| Crystal | System | Theory | Remark | Result |
|---|---|---|---|---|
| gaseous Rh(CO)3 | name: tricarbonylrhodium | CCSD(T)//ωB97X-D3(BJ) | not checked against measurements | first vertical ionization energy 7.74 eV; adiabatic IE 7.40 eV; vertical electron affinity 1.76 eV; electron affinity E(optimized neutral) − E(optimized anion) 2.39 eV; anion vertical detachment energy 3.15 eV |
| the aqueous oxidation of the Ge-Si bond of GeH(SiH3)(OH)-SiH3 (a cluster model of SiGe) by peracetic acid | 3 further explicit waters, etchant at 1 mol/L, multistep oxidation | B3LYP-D4/C-PCM | this method missed its lab check; ωB97M-V's barriers for Ge and SiGe are far above those from measured etch rates | Gibbs energy change at 25 °C on going from the structure at the foot of the ωB97M-V barrier to the one at its top 66.4 kJ/mol |
| TiO2 in the α-PbO2 structure with 4 Ti replaced by Ge in a cell of 8 formula units | SQS, no configurational averaging, zero stress, space group: P1 | r2SCAN+rVV10 | not checked against measurements; the α-PbO2-type cell's phonons weren't tested | mean distance between titanium and its coordinating neighbours 1.942 Å; effective coordination number (ECN) of titanium 5.7; mean distance between germanium and its coordinating neighbours 1.897 Å; effective coordination number (ECN) of germanium 5.9 |
| amorphous Si3N4 (NH2: 4.3 nm⁻², NH: 4.3 nm⁻²) | O atom (bonded to O, and to N of the surface) of intact adsorbed O3, at a coverage of 0.86/nm² | HSE06 ΔSCF on r2SCAN+rVV10 geometries | not checked against measurements; one small patch, and a learned potential made the glass; the surface is metastable, as it has a lower form; at best metastable, as a reacted form is lower; less sure, as electrons probably drifted into a level that the hole pulls down | ΔEB(O 1s) relative to O-bound O in O3 gas -4.15 eV |